1. Ge2MgMnO6 (C2/c): r2SCAN+U elastic modulus c46 14.5 GPa
2. SnSr2Zn3 (Fmmm): r2SCAN elastic modulus c44 34.0 GPa, elastic modulus c55 29.5 GPa, elastic modulus c66 27.5 GPa
3. BTe3Y4 (Cmmm): r2SCAN+rVV10 elastic modulus c44 35.3 GPa, elastic modulus c55 67.6 GPa, elastic modulus c66 36.6 GPa
4. AgC12N2H8Cl (C2): r2SCAN+rVV10 elastic modulus c46 -2.6 GPa
5. C2TiV2 (Immm): r2SCAN elastic modulus c11 478 GPa, elastic modulus c12 71.2 GPa, elastic modulus c13 106 GPa, elastic modulus c22 591 GPa, elastic modulus c23 91.4 GPa, elastic modulus c33 345 GPa
6. Ga3Sr2Zn2 (C2/m): r2SCAN elastic modulus c46 4.8 GPa
7. As2O6Sr (P63/mcm): r2SCAN elastic modulus c11 287 GPa, elastic modulus c12 124 GPa, elastic modulus c13 55.0 GPa, elastic modulus c33 160 GPa, elastic modulus c44 42.1 GPa
8. Ca2Ga2LaNi4 (C2/m): r2SCAN elastic modulus c46 10.7 GPa
9. ordered ZrTe0.5S1.5 (C2/m): r2SCAN+rVV10 elastic modulus c46 -13.0 GPa
10. PdZn4Zr5 (P4/mmm): r2SCAN elastic modulus c11 147 GPa, elastic modulus c12 104 GPa, elastic modulus c13 104 GPa, elastic modulus c33 149 GPa, elastic modulus c44 60.4 GPa, elastic modulus c66 65.7 GPa
11. Pd3RhZn4 (Pmmm): r2SCAN elastic modulus c11 205 GPa, elastic modulus c12 150 GPa, elastic modulus c13 149 GPa, elastic modulus c22 270 GPa, elastic modulus c23 95.9 GPa, elastic modulus c33 266 GPa
12. GaSb4Sr4 (P42/nmc): r2SCAN+rVV10 elastic modulus c11 58.8 GPa, elastic modulus c12 38.6 GPa, elastic modulus c13 18.7 GPa, elastic modulus c33 72.4 GPa, elastic modulus c44 12.5 GPa, elastic modulus c66 32.0 GPa
13. Mg8Pd2Zn (C2/m): r2SCAN elastic modulus c46 4.6 GPa
14. Al5Ta3 (Cmmm): r2SCAN elastic modulus c44 127 GPa, elastic modulus c55 141 GPa, elastic modulus c66 72.6 GPa
15. Y2FeGe4 (Amm2): r2SCAN elastic modulus c11 165 GPa, elastic modulus c12 38.9 GPa, elastic modulus c13 65.5 GPa, elastic modulus c22 163 GPa, elastic modulus c23 49.9 GPa, elastic modulus c33 111 GPa
16. NaCrP2O7 (P21/c): r2SCAN+U elastic modulus c46 -11.4 GPa